Calculated properties

Compound & Space group & Case & Theory & Remark & Result \\
\hline
gaseous PbBr2 & - & name: lead dibromide & G0W0@ωB97X-D3(BJ)//ωB97X-D3(BJ) & not checked against measurements & binding energy of the occupied level numbered 2 from the HOMO, degenerate sets counted once 10.1 eV; binding energy of the occupied level numbered 3 from the HOMO, degenerate sets counted once 10.3 eV; binding energy of the occupied level numbered 4 from the HOMO, degenerate sets counted once 10.8 eV; binding energy of the occupied level numbered 5 from the HOMO, degenerate sets counted once 11.1 eV; binding energy of the occupied level numbered 6 from the HOMO, degenerate sets counted once 11.7 eV; binding energy of the occupied level numbered 7 from the HOMO, degenerate sets counted once 16.7 eV \\
hydroxylated (101) face of α-cristobalite (SiO₂) bearing 4.9 Q³ silanols per nm² & - & etch step (*NH)SiF(CH3)2 + HCl(g) → *NH2 + SiClF(CH3)2(g) (HCl breaking the last Si-N back bond), 1.63 nm² slab model & transition-state theory on rev-vdW-DF2//r²SCAN+rVV10 & r2SCAN+rVV10 missed its lab check on barriers; a higher saddle may lie on the way; the saddle covers only a later part of the step & log₁₀ of the barrier-crossing rate (s⁻¹ per free site) from the gas phase at 25 °C and 1 Torr -2.4; log₁₀ of the barrier-crossing rate (s⁻¹ per free site) from the gas phase at 250 °C and 1 Torr -0.6; log₁₀ of the barrier-crossing rate (s⁻¹ per free site) from the gas phase at 600 °C and 1 Torr 0.5; log10 of the rate constant in s⁻¹ for reaction from the adsorbed state at 25 °C -0.4; log10 of the rate constant in s⁻¹ for reaction from the adsorbed state at 250 °C 4.9; log10 of the rate constant in s⁻¹ for reaction from the adsorbed state at 600 °C 7.7 \\
amorphous multicomponent oxide with In, Ga and Zn cations in a mole ratio of 1:4:1 & - & Zn atom (with a share of the trapped electrons; neighbours O at 2.06, 2.16, 2.21, 2.22 and 2.41 Å; nearest metal Ga at 2.56 Å; 5.58 Å from the defect) at interstitial H (charge -1; as a hydroxyl; nearest metals Ga at 2.4 Å, Ga at 2.6 Å, Zn at 2.7 Å, Ga at 2.8 Å and In at 3.0 Å) & LAK on r²SCAN geometries & such values missed their lab check; a learned potential made the glass; it may ionize in a larger cell; metals trap two of the electrons, and in HSE06 such forms are almost never as stable as charge +1 & electric quadrupole interaction constant C_Q(⁶⁷Zn) -9.0 MHz; quadrupolar asymmetry 0.77 \\
amorphous InZnO_x (In/Zn = 1/3) & - & O atom (bonded to 1 In and 2 Zn; to 1 In and 3 Zn without the defect; 3.51 Å from the defect) at an O vacancy (charge 0; the missing O was bonded to 4 Zn; nearest metals Zn at 1.2 Å, Zn at 1.5 Å, Zn at 2.6 Å, Zn at 3.0 Å and Zn at 3.0 Å) & LAK on r²SCAN geometries & such values missed their lab check; a learned potential made the glass; it may ionize in a larger cell; includes a lasting rearrangement of the glass; the sign means little, as η is near 1 & ¹⁷O NMR quadrupolar coupling parameter C_Q 3.49 MHz \\
TiCpCl3 adsorbed on Al-terminated Al3Ti(110) precovered with 5.0 C2H5 per nm² & - & lateral cell area: 1.4 nm² & rev-vdW-DF2 & this method missed its lab check on clean surfaces; it binds differently on the clean surface & adsorption energy relative to that on the clean surface (positive = destabilized) 0.45 eV \\
hexagonal 2H-MoS₂ (P63/mmc) with Mo sites 4.17% occupied by Sn (7.7×10²⁰ dopants/cm³) & - & bulk layered crystal, periodic neutral dopants, undoped r2SCAN+rVV10 lattice, site symmetry mm2, no SOC & TASK on r²SCAN+rVV10 geometries & not checked against measurements; the band edge that is followed isn't the host's outermost in this method & calculated band gap Eg of the undoped host 1.226 eV \\
SiH₃(NiPr₂) on the clean Ti-terminated TiN(111) surface & - & molecular adsorbate, areal density 1.08 nm⁻² & r²SCAN+rVV10 & the slab's magnetism is unchecked; the slab's magnetism is probably much exaggerated; at best metastable, as a reacted form is lower in r2SCAN+rVV10 & maximum change in C–N bond length upon adsorption 0.035 Å \\
H loss from SiHI₃* to give SiI₃* and H* on the Si-terminated (210) facet of HfSi (axis convention b < c < a) & - & - & harmonic transition-state theory on RPBE//rev-vdW-DF2 & it probably has a faster way to split; only an estimate, as no saddle converged; further bonds break past the saddle & log10 of the reaction probability per gas-surface collision at 300 °C -3.2 \\
hydroxyl-terminated monoclinic HfO₂(1̄11) with 2.3 terminal and 2.3 bridged OH per nm² & - & band of the symmetric C-F stretch of CF bonded to C and two F (mixed with the skeletal bend at C bonded to C and two O; C-C stretch of C bonded to C and two O; one mode per cell) at the reacting site after the step OH* + CF3COOH → O2CCF3* + H2O, A_cell = 1.3 nm² & r²SCAN+rVV10 & the product may have lower forms & d_avg of the bonds involved in the stretching mode 1.340 Å; bond-projected interatomic force constant in Cartesian coordinates 24.9 eV/Å²; contribution of the assigned motion to the band 31 % \\
gas-phase reaction NbCl5(PH3) → NbCl5 + PH3 & - & - & a collision-limit estimate on r²SCAN-D4//PBE0-D3(BJ) & not checked against measurements & maximum possible log10 k∞ at 200 °C, k∞ in s⁻¹ 11.4; maximum possible log10 k∞ at 300 °C, k∞ in s⁻¹ 12.4 \\
hexagonal 2H-MoTe₂ (P63/mmc) with Te sites 2.08% occupied by Si (5.4×10²⁰ dopants/cm³) & - & bulk layered material, ordered neutral dopants, lattice constants fixed at pristine r2SCAN+rVV10 values, SOC neglected & LAK on r²SCAN+rVV10 geometries & not checked against measurements & calculated band gap Eg of the undoped host 0.942 eV; calculated E_LUMO − E_HOMO of the doped cell over the sampled k-points 0.951 eV \\
amorphous GaZnO_x (Ga/Zn = 5/1) & - & Zn atom (bonded to 4 O at 1.89 to 2.08 Å), non-defective cell, melt-quench realization 8 & HSE06 on r²SCAN geometries & such values missed their lab check; a learned potential made the glass & electric quadrupole interaction constant C_Q(⁶⁷Zn) -27.7 MHz \\
cubic Ni₃Si & Pm3̄m & ordered fcc (L1_2), tensile axis ∥ [110], σij = 0 except for the axial component & DFT-r2SCAN & not checked against measurements; approximate; only a few wavevectors were tested & ideal strength (true stress, limited by phonon instability) 9.35 GPa; nominal tensile strain at the onset of instability 3.7 % \\
the reaction WO(C6H6)* → WO* + C6H6* on W(110) & - & - & RPBE//rev-vdW-DF2 & this method puts whole depositions too far uphill; an adsorbate's ring lies on the surface, and has nearly left its metal & reaction energy for separately adsorbed reactants and products 0.39 eV \\
reaction AlCpCl2* → AlCpCl* + Cl* on Al-terminated Ni2Al3(10-11) & - & - & r²SCAN+rVV10//rev-vdW-DF2 & the same calculation in rev-vdW-DF2 missed its lab check & activation barrier relative to the adsorbed reactant 0.41 eV; apparent activation energy relative to the gas-phase reactant -2.04 eV \\
diamond cubic Si & - & pair made of Cr in an interstitial position and a Ga substitutional, charge +1, spin 2, about Cs symmetry, nucleus: Si with 4 Si at 2.33 to 2.42 Å and 1 Cr at 2.52 Å, 2.52 Å from the atom with the most spin, mean of 2 alike & PBEsol on HSE06 geometries & - & integrated spin magnetization in the atom's Voronoi volume 0.093 electrons \\
amorphous In-Ga-Zn oxide (In:Ga:Zn = 1:1:4) & - & Zn atom (bonded to 4 O; 3.78 Å from the defect) at an O vacancy with one H 3.4 Å away (charge -1; as H on metal; the missing O was bonded to 1 Ga and 2 Zn; the metals nearest to the vacant site are Zn at 1.6 Å, Zn at 1.7 Å, Zn at 2.1 Å, Zn at 2.2 Å and Zn at 3.3 Å) & LAK on r²SCAN geometries & such values missed their lab check; a learned potential made the glass; it may ionize in a larger cell; metals trap two of the electrons, and in HSE06 such forms are almost never as stable as charge +1; includes a lasting rearrangement of the glass & electric quadrupole interaction constant C_Q(⁶⁷Zn) -21.9 MHz \\
beta-Ga2O3 & C2/m & Ca on Ga's site next to N on O's site, charge +3, spin 1/2, on the O site with 3 Ga at a mean 1.91 Å and the Ga site with 6 O at a mean 2.00 Å, about C1 symmetry, nucleus: O with 1 N at 1.36 Å and 2 Ga at 2.02 to 2.15 Å, 1.36 Å from the atom with the most spin & r²SCAN on HSE06 geometries & - & integrated spin magnetization in the atom's Voronoi volume 0.122 electrons \\
diffusion of the pair of substitutional Cr and a vacancy on Ni sites along the Σ3 (111)[1-10] symmetric tilt grain boundary in CsCl-type NiAl & - & - & DFT-PBEsol & not checked against measurements; a path might leave an antisite behind; a lower path may exist & Em along [11̄0] 2.61 eV; Em along [112̄] 2.61 eV; lowest activation energy for migration along the boundary minus that in the bulk -0.13 eV; migration barrier in the easiest direction minus the bulk's, plus the segregation energy -0.63 eV \\
amorphous multicomponent oxide with In, Ga and Zn cations in a mole ratio of 3:1:2 & - & nearest metal to an H on metal at interstitial H (charge -1) & r²SCAN ΔSCF & not checked against measurements; a learned potential made the glass; without the cell's charged background, about 0.2 eV higher per unit of positive charge; some sites include a lasting rearrangement of the glass; most sites probably have a lower form & mean shift in In 3d core-electron binding energy (ΔCEBE) across 10 sites where the atom is indium, measured from that element's average in the defect-free film -0.08 eV; minimum In 3d core-level binding-energy shift over 10 In sites (relative to the In mean in the defect-free film) -0.45 eV; ΔBE(In 3d) relative to the In mean in the defect-free film (max of 10 In sites) 0.19 eV; mean core-level binding-energy shift ΔEB of In 3d (4 sites bonded to 4 O and 1 H, zero at the In average of the defect-free film) 0.01 eV; mean core-level binding-energy shift ΔEB of In 3d (6 sites bonded to 5 O and 1 H, zero at the In average of the defect-free film) -0.14 eV \\
bare, unpassivated (101̄0) AlN & - & F atom (bonded to Al of the surface; the lower in binding energy of 2 such) of reacted MoF6 (split into F4Mo (on Al and N) and 2 × F (on Al)), adsorbed at a surface density of 1.08 × 10¹⁴ per cm² & PBEsol ΔSCF on r²SCAN+rVV10 geometries & not checked against measurements; other products may be lower & F 1s binding energy shift relative to F bonded to Mo in gas-phase MoF₆ -4.58 eV \\
Si₃N₄(0001) (beta phase) with surface concentrations of 6.0 × 10¹⁴ F/cm² and 6.0 × 10¹⁴ NH/cm² & - & ligand transfer F* + AlCl2(CH3) → Cl* + AlFCl(CH3), which hands Cl to a top Si atom (originally bonded to 3 N and 1 F), A = 1.50 nm² per surface cell & transition-state theory on rev-vdW-DF2//r²SCAN+rVV10 & r2SCAN+rVV10 missed its lab check on barriers; a higher saddle may lie on the way; a lower path may exist & log10 r (r in s⁻¹ per free site) from the gas phase at 1 Torr, 150 °C -8.2; log10 r (r in s⁻¹ per free site) from the gas phase at 1 Torr, 250 °C -6.6; log10 r (r in s⁻¹ per free site) from the gas phase at 1 Torr, 350 °C -5.5; log10 of the rate constant (s⁻¹) from the adsorbed state at 150 °C -3.9; log10 of the rate constant (s⁻¹) from the adsorbed state at 250 °C -0.8; log10 of the rate constant (s⁻¹) from the adsorbed state at 350 °C 1.3 \\
4H-SiC & P63mc & Al on Si's site next to vanadium (V, which isn't a vacancy) on Si's site, 4H polytype, charge -1, spin 1/2, on the hexagonal site of Si and the quasi-cubic site of Si, about Cs symmetry, nucleus: V with 4 C at 1.92 to 1.98 Å, part of the defect and with the most spin & DFT-HSE06 & not checked against measurements & ⁵¹V nuclear quadrupole coupling constant (NQCC) -5.99 MHz; η_EFG 0.21 \\
hydroxylated hexagonal La₂O₃(0001) at a coverage of 10.0 OH per nm² & - & band of the O-H stretch of weakly hydrogen-bonded OH bonded to two La (one mode per cell) at the reacting site before the step O-H* + HfCl4 → O-HfCl3* + HCl, A_cell = 1.2 nm² & rev-vdW-DF2 & not checked against measurements; one of several forms of this termination & per-cell infrared absorption intensity for light polarized normal to the surface 0.0 km/mol \\